crystal & space group & functional & bulk modulus B$_{0}$ [GPa] \\
\hline
Hf$_{3}$Ta$_{2}$Si$_{6}$S & Pmmn & r2SCAN & 165 \\
V$_{2}$MnSi$_{6}$ & C222 & r2SCAN & 182 \\